formula	system	method	remark	quadrupole coupling C_Q of ¹⁷O [MHz]	field-gradient asymmetry η
amorphous InGaZnO₄ (a-InGaZnO₄)	O atom (bonded to 3 In and 1 Zn; 2.75 Å from the defect) at interstitial H (charge -1; as H on metal; nearest metals Zn at 1.8 Å, Ga at 1.8 Å, In at 2.1 Å, In at 2.7 Å and Zn at 3.1 Å)	r²SCAN	such values missed their lab check; a learned potential made the glass; usually not the lowest form at this charge; the sign means little, as η is near 1	-1.69	0.92